{"formula": "amorphous InGaZnO4 with a low mass density of 5.24 g cm⁻³", "case": "O atom (bonded to 1 In and 2 Zn at 1.91 to 2.11 Å), quenched, defect-free, sample ID 3", "xc": "HSE06 on r²SCAN geometries", "remark": "such values missed their lab check; a learned potential made the glass", "quadrupole coupling C_Q of ¹⁷O [MHz]": 1.99}
{"formula": "a-InGaZnO (In:Ga:Zn = 4:1:1)", "case": "O atom (bonded to 2 In and 1 Ga at 1.89 to 2.13 Å), quenched, defect-free, sample ID 1", "xc": "LAK on r²SCAN geometries", "remark": "such values missed their lab check; a learned potential made the glass", "quadrupole coupling C_Q of ¹⁷O [MHz]": 5.37}
{"formula": "a-InGaZnO (In:Ga:Zn = 1:3:2)", "case": "O atom (bonded to 3 Ga and 1 Zn; 3.32 Å from the defect) at an O vacancy (charge 0; the missing O was bonded to 3 Ga; nearest metals Ga at 1.4 Å, Ga at 1.6 Å, Ga at 3.3 Å, Zn at 3.3 Å and Zn at 3.3 Å)", "xc": "r2SCAN", "remark": "such values missed their lab check; a learned potential made the glass", "quadrupole coupling C_Q of ¹⁷O [MHz]": -3.22, "field-gradient asymmetry η": 0.19}
{"formula": "amorphous In2O3", "case": "O atom (bonded to 3 In; 3.89 Å from the defect) at interstitial H (charge -1; as H on metal; nearest metals In at 1.8 Å, In at 2.0 Å, In at 3.1 Å, In at 3.4 Å and In at 3.4 Å)", "xc": "r2SCAN", "remark": "such values missed their lab check; a learned potential made the glass; usually not the lowest form at this charge; includes a lasting rearrangement of the glass", "quadrupole coupling C_Q of ¹⁷O [MHz]": 4.56, "field-gradient asymmetry η": 0.32}